Calculated properties

| Formula | Symmetry | System | Method | Remark | Result |
|---|---|---|---|---|---|
| ZrO₂, tetragonal, S.G. P42/nmc, cation sites 6.25% Mg and 12.5% Ta | - | fully relaxed Zr₂₆Ta₄Mg₂O₆₄ supercell, one special quasi-random structure | DFT-PBEsol | the same calculation in r2SCAN+rVV10 missed its lab check | ε_r^S (static, mean) 47.8; smallest eigenvalue of the static ε_r tensor at zero strain change 20.6; intermediate principal static κ at fixed strain 59.1; largest eigenvalue of the static dielectric tensor at fixed strain 63.6 |
| zircon (ZrSiO₄) | - | N at the O position adjacent to P at the Si position (NO–PSi), charge -1, spin 1/2, about C1 symmetry, nucleus: N with 1 P at 1.56 Å and 2 Zr at 2.11 to 2.21 Å, part of the defect, 4.37 Å from the atom with the most spin | DD-PBE0 on HSE06 geometries | this charge is never the stable one | isotropic ¹⁴N hfcc 0.56 MHz; ¹⁴N anisotropic hyperfine constant b (A∥ = a + 2b) 0.07 MHz; C_Q(¹⁴N) 1.47 MHz; atomic spin population (Voronoi partitioning) 0.001 electrons |
| diamond cubic Si | Fd-3m | C on Si's site next to Pt on Si's site, net spin 0 μB at charge 0 and 1 μB at charge -1 | DFT-r2SCAN | - | generalised configuration coordinate offset ΔQ between the 0 and -1 charge states 1.24 amu^½ Å; maximum atomic displacement between charge states 0 and -1 0.07 Å |
| a-In–Ga–Zn–O with cation ratio In:Ga:Zn = 1:1:2 | - | O atom (bonded to 2 Ga and 1 Zn; 3.40 Å from the defect) at an O vacancy holding one H (charge +1; as H on metal; the missing O was bonded to 1 Ga and 2 Zn; nearest metals Ga at 1.9 Å, Zn at 1.9 Å, Zn at 2.5 Å, Ga at 3.3 Å and Zn at 3.4 Å) | HSE06 on r2SCAN geometries | such values missed their lab check; a learned potential made the glass | oxygen-17 quadrupolar coupling C_Q 5.01 MHz |
| wurtzite GaN | P63mc | Al on Ga's site next to a vacancy of Ga, net spin 3 μB at charge 0 and 2 μB at charge -1 | HISS | the spin is unsure; such barriers missed their lab check, and real ones can be far lower | Marcus barrier for electron capture in charge state 0 0.83 eV; hole capture barrier from Marcus theory (initial charge state -1) 0.44 eV |
| silicon carbodiimide nitride | Aea2, orthorhombic | Rh at the Si position (RhSi), Δμ_i = 0 for all elements, relative to the elemental phases | rev-vdW-DF2 with HSE06 band edges | not checked against measurements | formation energy with the Fermi level at midgap 6.17 eV; q minimizing the formation energy E_f(q) at E_F = E_g/2 above the VBM -1 e |
| zinc-blende silicon carbide | - | W at the Si position (WSi), 3C polytype, charge +1, spin 1/2, about D2d symmetry, nucleus: C with 3 Si at 1.89 to 1.91 Å and 1 W at 1.99 Å, 1.99 Å from the atom with the most spin, mean of 4 alike | DFT-HSE06 | - | isotropic ¹³C hyperfine coupling constant -14.9 MHz; dipolar part of the ¹³C hyperfine interaction, (A∥ − A_iso)/2 1.56 MHz; atomic spin population (Voronoi partitioning) 0.023 electrons; integrated s spin density inside the atomic PAW sphere -0.002 electrons; atomic p spin population ρ_p (PAW sphere) -0.008 electrons |
| aluminum nitride | - | Hf at the Al position adjacent to Zn at the Al position (HfAl–ZnAl), charge 0, atom: N with 2 Al at 1.86 Å, 1 Hf at 2.00 Å and 1 Zn at 2.06 Å, 2.0 Å from the defect | HSE06 ΔSCF on r2SCAN geometries | such values missed their lab check | N 1s BE shift vs. pristine crystal -0.20 eV |
| the reaction CH3CH(CH3)OH* → CH3C(CH3)OH* + H* on Rh(111) precovered with 6.0 Cl per nm² | - | 1.01 nm² cell | harmonic transition-state theory on optB88-vdW//rev-vdW-DF2 | the same calculation in rev-vdW-DF2 missed its lab check on clean surfaces' barriers; the barrier may be too high, as the path starts above the reactants' lowest state; the barrier may be too low, as DFT didn't follow the whole path; may be too fast, as any rise to the separated fragments isn't counted | 200 °C forward rate constant, log10(k/s⁻¹) 3.0; 300 °C forward rate constant, log10(k/s⁻¹) 4.6; 400 °C forward rate constant, log10(k/s⁻¹) 5.8 |
| NbAl3 | I4/mmm | Re on Nb's site | DFT-r2SCAN | not checked against measurements | heat of solution of rhenium (references: bulk Re and bulk Nb) 1.21 eV |
| hafnon (hafnium silicate) | - | P at the Si position adjacent to antisite Si on the Hf sublattice (PSi–SiHf), charge 0, spin 1/2, about C1 symmetry, nucleus: O with 1 Si at 1.59 Å and 1 Hf at 2.09 Å, 2.69 Å from the atom with the most spin | DFT-HSE06 | - | ¹⁷O isotropic hyperfine coupling constant -55.1 MHz; anisotropic ¹⁷O hyperfine coupling constant b (A∥ = a + 2b) -4.99 MHz; eQV_zz/h at the ¹⁷O nucleus -2.63 MHz; η 0.32; atomic spin population (Voronoi partitioning) 0.049 electrons; integrated s spin density inside the atomic PAW sphere 0.006 electrons |
| monoclinic gallium(III) oxide | - | Be at the Ga position adjacent to Hf at the Ga position (BeGa–HfGa), charge +1, spin 1/2, on the Ga site with 4 O at a mean 1.84 Å and the Ga site with 6 O at a mean 2.00 Å, about C1 symmetry, nucleus: Ga with 4 O at 1.83 to 1.88 Å, 3.35 Å from the atom with the most spin | DD-PBE0 on HSE06 geometries | the isotropic part lacks core polarization | isotropic hf interaction constant a of ⁶⁹Ga -3.04 MHz; axial hyperfine coupling constant b of ⁶⁹Ga (with A∥ = a + 2b) 0.42 MHz |
| Al(N(CH3)2)2(CH3O) adsorbed on Al-terminated D023-ZrAl3(110) | - | - | rev-vdW-DF2 | - | Al–O bond distance in the adsorbate 1.86 Å; C–O bond distance in the adsorbate 1.43 Å |
| a-In–Ga–Zn–O with cation ratio In:Ga:Zn = 2:3:1 | - | O atom (bonded to 2 In and 1 Ga; 3.86 Å from the defect) at an O vacancy holding two H (charge 0; as two H on metals; the missing O was bonded to 1 In and 2 Ga; nearest metals Ga at 1.8 Å, In at 2.2 Å, Ga at 2.4 Å, Ga at 3.4 Å and Ga at 3.8 Å) | DFT-r2SCAN | not checked against measurements; a learned potential made the glass; with the core hole its sign may differ | O 1s binding energy shift without final-state effects, relative to the O average in the defect-free film -0.03 eV; initial-state O 1s core-level binding energy shift relative to the same atom in the defect-free structure -0.11 eV |
| α-aluminum oxide | - | Y at the Al position adjacent to an O interstitial (Y_Al–Oᵢ), lowest-energy configuration for each charge state | DD-r2SCAN | the supercell may bias an open shell's anisotropy; not checked against measurements | change in formation energy per unit tensile biaxial strain in the (001) plane for charge state +1 with the Fermi level at the valence band maximum -631 meV/%; rate of change of the formation energy with uniaxial-stress tensile strain along [100], q = +1, Fermi energy at the valence band edge, lowest value over orientations -260 meV/%; maximum strain derivative of the defect formation energy over orientations, uniaxial tension along [100], charge state +1, Fermi level at the VBM -170 meV/% |
| InSb (F-43m) with N on 6.25% of the Sb sites (9.0×10²⁰ cm⁻³) | - | periodic array of neutral dopants, at the undoped r2SCAN+rVV10 lattice, no spin-orbit coupling | DFT-r2SCAN | not checked against measurements; the doped cell's gap is inverted; the doped cell is a semimetal | electron–dopant coupling strength (RMS matrix element × cell volume, Δk = 0.96 Å⁻¹, 0.72 eV from the CB edge) 160 eV Å³ |
| MgZnSe2 | P-4m2 | Pd on Zn's site, an ordered alloy | DFT-HSE06 | - | shortest Pd–Se bond length, q = +1 2.47 Å; off-center distance of the Pd dopant, charge state +1 0.01 Å; shortest Pd–Se bond length, q = 0 2.49 Å; off-center distance of the Pd dopant, charge state 0 0.25 Å; shortest Pd–Se bond length, q = -1 2.47 Å; off-center distance of the Pd dopant, charge state -1 0.49 Å |
| B on Ge's site with added H near the interface of GeO2 on Ge(001) | - | 3.6 Å into the Ge from interface 1 | DFT-HSE06 | one site in one model; this method missed its lab check | isotropic Ge-73 hyperfine coupling constant of the atom with the largest spin density, charge state -1 -159.8 MHz |
| Ta substituting for Co at the coincidence interface of Si-terminated CoSi2(111) with Ta-terminated WC-type TaN(0001) | - | one solute per 0.86 nm² of interface, lattice-matched at 7:12 surface cells with a 10.9° twist, mismatch strain of -2.2% and -2.2% taken up by TaN | RPBE | the same calculation in r2SCAN missed its lab check; an idealized interface, with no sites tried inside the TaN; the conductor would break within itself first | Rice-Wang change in work of separation per solute atom, solute on the TaN fracture surface (negative if embrittling) 2.28 eV |
| bixbyite indium(III) oxide | - | Hg at the In position (HgIn), In site surrounded by 6 O atoms averaging 2.19 Å away, m_tot(q = 0) = 1 μB, m_tot(q = -1) = 0 μB | HISS | such values missed their lab check | vertical emission energy for radiative capture of an electron by the defect in charge state 0 0.63 eV; vertical photoionization energy for electron emission from charge state -1 2.59 eV |
| hydrolysis of the Si–O bond of Si(OH)₃-OH in aqueous solution | - | neat H₂O, associative path, 4 added explicit H₂O | DLPNO-CCSD(T)/CBS//B3LYP-D4 plus ωB97M-V/SMD solvation | this method missed its lab check | Gibbs free energy barrier at 25 °C (largest rise from the reactants or any preceding minimum) 97.7 kJ mol⁻¹; log10 of the reaction rate per bond in 1/s from the Eyring equation for pure water at 25 °C -4.3 |
| fluorinated monoclinic HfO2(001), with 7.6 bridging F per nm² | - | surface O atom (bonded to H and 2 Hf; 0.1 Å below the adsorbate-free surface's top heavy atom) beside reacted HBr (split into Br (on Hf) and H (on O)), coverage 0.95 per nm² | PBEsol ΔSCF on r2SCAN+rVV10 geometries | its lab check passed, but had no case like this; one of several forms of this termination; the surface is metastable, as it has a lower form; other products may be lower | O 1s binding energy (referenced to the vacuum level of the adsorbate-free surface, calibrated to one measured line) 537.80 eV; oxygen 1s core-electron binding energy shift (ΔCEBE) from the same level in the substrate 1.28 eV |
| cubic Y2O3 | Ia-3 | Fe on Y's site, charge -1, spin 2, on the Y site with 6 O at a mean 2.28 Å, about Ci symmetry, nucleus: O with 1 Fe at 2.23 Å and 3 Y at 2.24 to 2.30 Å, 2.23 Å from the atom with the most spin, mean of 2 alike | r2SCAN on HSE06 geometries | in a test radical the isotropic part was over 25% off the all-electron value | ¹⁷O isotropic hyperfine coupling constant -8.62 MHz; anisotropic ¹⁷O hyperfine coupling constant b (A∥ = a + 2b) -1.46 MHz |
| magnesium oxide | - | Ti at the Mg position adjacent to the H interstitial (Ti_Mg–Hᵢ), charge 0, spin 1/2, about Cs symmetry, nucleus: O with 5 Mg at 2.11 to 2.14 Å and 1 Ti at 2.15 Å, 2.15 Å from the atom with the most spin, mean of 2 alike | r2SCAN on HSE06 geometries | - | eQV_zz/h at the ¹⁷O nucleus -0.62 MHz; atomic spin population (Voronoi partitioning) 0.011 electrons |